Calculations on the reaction O-H* + HfCl4 → O-HfCl3* + HCl at a full inhibitor layer of butanethiol (bound by BuSH → C4H9S* + H*; 0.7 per nm²) on dehydrated surface of amorphous SiO2 bearing strained, exposed Si centers and 1.4 free OH groups per square nanometer (1.45 nm² cell, gas at 10 Pa) with transition-state theory on HSE06-D3(BJ)//r²SCAN+rVV10 (remark: not checked against measurements; one patch of a glass that a learned potential made; the slab has a lower form; with estimated vibrations) yield a log₁₀ of the net reaction rate per surface site (s⁻¹) at 150 °C, side reactions ignored of 3.8, a log₁₀ of the net reaction rate per surface site (s⁻¹) at 250 °C, side reactions ignored of 3.2 and a log₁₀ of the net reaction rate per surface site (s⁻¹) at 350 °C, side reactions ignored of 2.6.